- reaction Ni(cyclo[C(CHCH3)CHCHCHCH])* → Ni* + cyclo[C(CHCH3)CHCHCHCH]* on Ni/Si-terminated NiSi(010) (axes b < a < c): harmonic transition-state theory on optB88-vdW//rev-vdW-DF2 (remark: the same calculation in rev-vdW-DF2 missed its lab check on barriers; a bond is so stretched that an adsorbate may be little more than its pieces; the barrier may be far too high, as the path may not begin at the reactant's lowest pose; the path may not begin at the reactant's pose) log10 of the rate constant of the forward reaction in s⁻¹ at 200 °C 3.3, log10 of the rate constant of the forward reaction in s⁻¹ at 300 °C 4.9, log10 of the rate constant of the forward reaction in s⁻¹ at 400 °C 6.1
- the reaction Ru(acac)2(CO)2* → Ru(acac)2(CO)* + CO* on Al-terminated RuAl(100) precovered with 11.2 H per nm², 1.61 nm² cell, acac: acetylacetonate: harmonic transition-state theory on r2SCAN+rVV10//rev-vdW-DF2 (remark: the same calculation in rev-vdW-DF2 missed its lab check on clean surfaces' barriers; may be too fast, as any rise to the separated fragments isn't counted) log10 of the rate constant of the forward reaction in s⁻¹ at 200 °C 1.0, log10 of the rate constant of the forward reaction in s⁻¹ at 300 °C 3.2, log10 of the rate constant of the forward reaction in s⁻¹ at 400 °C 4.7
- the reaction Rh(MeCp)(chd)* → Rh(MeCp)* + chd* on Rh(111) precovered with 5.7 NH per nm², 1.57 nm² cell, chd: 1,3-cyclohexadiene: harmonic transition-state theory on rev-vdW-DF2 (remark: this method missed its lab check on clean surfaces' barriers; DFT didn't follow the whole path; may be too fast, as any rise to the separated fragments isn't counted) log10 of the rate constant of the forward reaction in s⁻¹ at 200 °C -1.4, log10 of the rate constant of the forward reaction in s⁻¹ at 300 °C 1.2, log10 of the rate constant of the forward reaction in s⁻¹ at 400 °C 3.0, log10(sr) at 300 °C, with sr the reactive sticking coefficient without blocking by the layer -9.3
- *CF4 → *CF3 + *F over W(110): harmonic transition-state theory on r2SCAN+rVV10//rev-vdW-DF2 (remark: the same calculation in rev-vdW-DF2 missed its lab check on barriers) log10 of the rate constant of the forward reaction in s⁻¹ at 200 °C -0.1, log10 of the rate constant of the forward reaction in s⁻¹ at 300 °C 2.2, log10 of the rate constant of the forward reaction in s⁻¹ at 400 °C 3.8, common logarithm of the rate constant of the back reaction in s⁻¹ per site, at 300 °C and unit coverages -13.7, reactive sticking coefficient at 300 °C (log10) -10.8
- Hf(NH₃)F₃* → HfF₃* + NH₃* on Hf/N-terminated HfN(100): harmonic transition-state theory on optB88-vdW//rev-vdW-DF2 (remark: the same calculation in rev-vdW-DF2 missed its lab check on barriers) log10 of the rate constant of the forward reaction in s⁻¹ at 200 °C 6.8, log10 of the rate constant of the forward reaction in s⁻¹ at 300 °C 7.9, log10 of the rate constant of the forward reaction in s⁻¹ at 400 °C 8.8, common logarithm of the rate constant of the back reaction in s⁻¹ per site, at 300 °C and unit coverages 6.1
- reaction Mo(PF3)* → Mo* + PF3* on Si-terminated hexagonal MoSi2(10-11): harmonic transition-state theory on RPBE//rev-vdW-DF2 (remark: only an estimate, as no saddle converged) log10 of the rate constant of the forward reaction in s⁻¹ at 200 °C 2.8, log10 of the rate constant of the forward reaction in s⁻¹ at 300 °C 4.7, log10 of the rate constant of the forward reaction in s⁻¹ at 400 °C 6.0, common logarithm of the rate constant of the back reaction in s⁻¹ per site, at 300 °C and unit coverages 9.3
- Ru(cymene)(chd)* ⟶ Ru(cyclo[C(CH(CH2)(CH3))CHCHC(CH3)CHCH])(chd)* + H* over ruthenium(10-15) with a preadsorbed NH density of 5.9 nm⁻², 1.69 nm² cell, chd: 1,3-cyclohexadiene, cymene: p-cymene: harmonic transition-state theory on r2SCAN+rVV10//rev-vdW-DF2 (remark: the same calculation in rev-vdW-DF2 missed its lab check on clean surfaces' barriers; the layer rearranges into a higher form than its reference, and a lower one may exist; an adsorbate's ring lies on the surface, and has nearly left its metal; an adsorbed state may be short-lived; the search may have missed a lower arrangement of the layer; a lower path, on which other bonds change too, may exist; may be too fast, as any rise to the separated fragments isn't counted) log10 of the rate constant of the forward reaction in s⁻¹ at 200 °C 3.5, log10 of the rate constant of the forward reaction in s⁻¹ at 300 °C 5.0, log10 of the rate constant of the forward reaction in s⁻¹ at 400 °C 6.1
- reaction Si(CH3)(N(C(CH3)(NCH3))(CH3))* → Me-amd* + SiCH3* on Co(0001), Me-amd: N,N'-dimethylacetamidinate: harmonic transition-state theory on r2SCAN+rVV10//rev-vdW-DF2 (remark: the same calculation in rev-vdW-DF2 missed its lab check on barriers) log10 of the rate constant of the forward reaction in s⁻¹ at 200 °C 10.2, log10 of the rate constant of the forward reaction in s⁻¹ at 300 °C 10.7, log10 of the rate constant of the forward reaction in s⁻¹ at 400 °C 11.0, common logarithm of the rate constant of the back reaction in s⁻¹ per site, at 300 °C and unit coverages 8.7
- surface reaction SiH3Cl* → SiH2Cl* + H* on the (110) face of CsCl-type RuSi with mixed Ru–Si termination and 6.2 preadsorbed CO per nm², lateral cell area: 0.97 nm²: harmonic transition-state theory on RPBE//rev-vdW-DF2 (remark: it may split as it lands; the reactant is unbound in this method, so this means little) log10 of the rate constant of the forward reaction in s⁻¹ at 200 °C 6.3, log10 of the rate constant of the forward reaction in s⁻¹ at 300 °C 7.5, log10 of the rate constant of the forward reaction in s⁻¹ at 400 °C 8.3
- the reaction Zr(CH3CH(CH2)CH3)I3* → ZrI3* + CH3CH(CH2)CH3* on Al-terminated D023-ZrAl3(110): harmonic transition-state theory on optB88-vdW//rev-vdW-DF2 (remark: the same calculation in rev-vdW-DF2 missed its lab check on barriers; close to its periodic image, so may depend on the cell's size) log10 of the rate constant of the forward reaction in s⁻¹ at 200 °C 7.2, log10 of the rate constant of the forward reaction in s⁻¹ at 300 °C 8.2, log10 of the rate constant of the forward reaction in s⁻¹ at 400 °C 8.9, common logarithm of the rate constant of the back reaction in s⁻¹ per site, at 300 °C and unit coverages 8.2
- reaction Pt(CH3)2(cod)* + H* → Pt(CH3)(cod)* + CH4* on Pt(111), cod: 1,5-cyclooctadiene: harmonic transition-state theory on RPBE//rev-vdW-DF2 lg(kf/s⁻¹) at 200 °C, site-normalised, unit coverages 5.0, lg(kf/s⁻¹) at 300 °C, site-normalised, unit coverages 6.4, lg(kf/s⁻¹) at 400 °C, site-normalised, unit coverages 7.5, common logarithm of the rate constant of the back reaction in s⁻¹ per site, at 300 °C and unit coverages -4.5
- reaction Ti(N(CH3)2)2Cl2* + H* → Ti(N(CH3)2)Cl2* + HN(CH3)2* on Si/Ti-terminated C54-TiSi2(131) (axes a < b < c): harmonic transition-state theory on RPBE//rev-vdW-DF2 lg(kf/s⁻¹) at 200 °C, site-normalised, unit coverages 2.8, lg(kf/s⁻¹) at 300 °C, site-normalised, unit coverages 4.8, lg(kf/s⁻¹) at 400 °C, site-normalised, unit coverages 6.2, common logarithm of the rate constant of the back reaction in s⁻¹ per site, at 300 °C and unit coverages -10.4
- TaCl4–Cl bond-breaking step TaCl5* → TaCl4* + Cl* on Si-terminated TaSi2(10-12) with 3.9 N(CH3)2 nm⁻² preadsorbed, lateral cell area: 1.53 nm²: harmonic transition-state theory on optB88-vdW//rev-vdW-DF2 (remark: the same calculation in rev-vdW-DF2 missed its lab check on clean surfaces' barriers; the layer rearranges into a higher form than its reference, and a lower one may exist; the barrier may be far too high, as the top wasn't joined to the reactant; no saddle, as the path falls straight to the products; may be too fast, as any rise to the separated fragments isn't counted) log10 of the rate constant of the forward reaction in s⁻¹ at 200 °C -4.2, log10 of the rate constant of the forward reaction in s⁻¹ at 300 °C -1.5, log10 of the rate constant of the forward reaction in s⁻¹ at 400 °C 0.4, log10(sr) at 300 °C, with sr the reactive sticking coefficient without blocking by the layer -10.8
- reaction Ta(NH2)Cp(CO)2* → TaCp(CO)2* + NH2* on N-terminated ε-TaN(10-11): harmonic transition-state theory on optB88-vdW//rev-vdW-DF2 (remark: the same calculation in rev-vdW-DF2 missed its lab check on barriers; further bonds break past the saddle) log10 of the rate constant of the forward reaction in s⁻¹ at 200 °C 8.1, log10 of the rate constant of the forward reaction in s⁻¹ at 300 °C 9.0, log10 of the rate constant of the forward reaction in s⁻¹ at 400 °C 9.6
- (CH3)3CNH2* → CH3C(CH2)(CH3)NH2* + H* on Ir(111) precovered with 6.8 Cl/nm², lateral cell area: 1.03 nm²: harmonic transition-state theory on optB88-vdW//rev-vdW-DF2 (remark: the same calculation in rev-vdW-DF2 missed its lab check on clean surfaces' barriers; may be too fast, as any rise to the separated fragments isn't counted) log10 of the rate constant of the forward reaction in s⁻¹ at 200 °C 5.8, log10 of the rate constant of the forward reaction in s⁻¹ at 300 °C 7.0, log10 of the rate constant of the forward reaction in s⁻¹ at 400 °C 7.8
- reaction AlH(EtCp)* → Al(EtCp)* + H* on Al-terminated Ni2Al3(10-11): harmonic transition-state theory on optB88-vdW//rev-vdW-DF2 (remark: the same calculation in rev-vdW-DF2 missed its lab check on barriers) log10 of the rate constant of the forward reaction in s⁻¹ at 200 °C 12.3, log10 of the rate constant of the forward reaction in s⁻¹ at 300 °C 12.4, log10 of the rate constant of the forward reaction in s⁻¹ at 400 °C 12.5, common logarithm of the rate constant of the back reaction in s⁻¹ per site, at 300 °C and unit coverages 9.9